Simulation summary

Compound, Space group, System, Functional, Remark, Result
InGaZnO4 quenched into the amorphous state at 3 K ps⁻¹, -, "Zn atom (neighbours O at 1.96, 2.09 and 2.18 Å; H at 1.54 Å; nearest metal Ga at 3.07 Å; 1.54 Å from the defect) at interstitial H (charge -1; as H on metal; nearest metals Zn at 1.5 Å, Ga at 2.5 Å, Ga at 2.7 Å, In at 2.9 Å and Ga at 3.0 Å)", LAK ΔSCF on r2SCAN geometries, "not checked against measurements; a learned potential made the glass; usually not the lowest form at this charge; includes a lasting rearrangement of the glass; without the cell's charged background, about 0.2 eV higher per unit of positive charge", ΔEB(Zn 2p) with respect to the pristine-film Zn average 0.05 eV
4H-SiC, -, "(B(C) + C(i)) complex, 4H polytype, charge -1, Cs symmetry, local vibrational mode: the 3rd highest of 3 found about its light atoms, in a phonon gap", r2SCAN, "its lab check passed, but had no case like this", ¹²C→¹³C isotope shift of the harmonic frequency for the defect's C atom -6.4 cm⁻¹
anatase (TiO2), -, "(Al(Ti) + Vac(O)) complex, charge +2, spin 1/2, about C1 symmetry, nucleus: Ti with 6 O at 1.86 to 2.05 Å, 2.05 Å from the atom with the most spin", r2SCAN on HSE06 geometries, the defect's images may have set the spin's place, CQ(⁴⁷Ti) 17.4 MHz; net spin within the atom's Voronoi cell -0.028 electrons
"gadolinium-doped zinc blende GaN, 8.33 at.% on the cation sublattice", -, "zero external stress, random alloy modelled by one Ga44Gd4N48 SQS", HSE06 on r2SCAN+rVV10 geometries, this method missed its lab check; 4f levels left out, calculated Eg (counting any defect levels) 3.0 eV
gaseous CH3CH2CHCH, -, -, ωB97M-V//ωB97X-D3(BJ), not checked against measurements, EA_adiab 0.78 eV
α-cristobalite SiO2(101) with 4.9 single Si-OH groups per nm², -, "etch step (*O)3SiF + HF(g) → (*O)2SiF2 + *OH (HF breaking the Si-O back bond, with a neighbouring group of the surface as the proton's relay), 1.63 nm² supercell", r2SCAN+rVV10, not checked against measurements, "reactant adsorption energy before reaction (negative means binding) -0.67 eV; ΔE from the separated reactants to the product 0.21 eV; E_rxn at the lowest-energy site found, separated reactants → product -0.47 eV"
Ir, "Fm-3m, cubic", "complex of substitutional Ti_Ir with off-centre O_Ir, 108-site supercell, pair separation 2.81 Å, lattice-site separation 2.72 Å, 1 common host neighbor, O coordinated by 3 Ir", r2SCAN, "this method missed its lab check on indium's pairs in Cu and Ag; may include binding to the vacancy beside O; the interaction reaches far, so further shells and periodic images may matter", binding energy Eb (positive values indicate an attractive interaction) -0.071 eV
AlZr, "Cmcm, orthorhombic", "random distribution of aluminum vacancies, 6.2 defects per 100 lattice sites, i.e. 12% of the Al sublattice, static lattice, directionally averaged", PBEsol + Kubo-Greenwood, "not checked against measurements; run without spin, though such a defect may be magnetic", ρ0 126 micro-ohm cm; concentration-normalised residual resistivity of the defects 20 μΩ cm per % of sites
amorphous In-Ga-Zn oxide (In:Ga:Zn = 1:3:2), -, "Ga atom (bonded to 4 O; 3.93 Å from the defect) at an O vacancy holding one H (charge +1; as H on metal; the missing O was bonded to 2 Ga and 1 Zn; nearest metals Ga at 1.7 Å, Zn at 1.9 Å, Ga at 2.1 Å, Ga at 2.9 Å and In at 3.5 Å)", r2SCAN, such values missed their lab check; a learned potential made the glass, ⁷¹Ga C_Q -17.3 MHz; EFG asymmetry parameter η 0.27
"gadolinium and scandium co-doped monoclinic HfO2 (P21/c) on 3.12% and 3.12% of cation sites respectively, with 1.56% of O sites vacant for charge compensation", -, "zero external stress, random alloy modelled by one Hf30GdScO63 SQS", r2SCAN, not checked against measurements, direction-averaged optical permittivity 4.51
CN* → C* + N* on CN-precovered Ru(0001) (3.9 CN/nm²), -, supercell area of 1.02 nm², r2SCAN+rVV10//rev-vdW-DF2, not checked against measurements, ΔE of reaction with adsorbates at infinite separation -0.65 eV
orthorhombic Hf0.5Zr0.5O2 between W(001) electrodes, -, Hf atom (bonded to 4 O at 2.08 to 2.24 Å and 1 W at 2.80 Å; 2.5 Å into the orthorhombic Hf0.5Zr0.5O2 from the electrode's outer plane that the polarization points towards) in a stack, PBEsol ΔSCF on r2SCAN geometries, "atoms' shifts narrowly missed their lab check; one small model of the interface; a final state screened by an electron from the metal, up to 1 eV under the poorly screened one; the oxide's binding energies are probably too high", "EB^F(Hf 4f, solid) − EB^V(Hf 4f, HfF4 gas) -9.28 eV"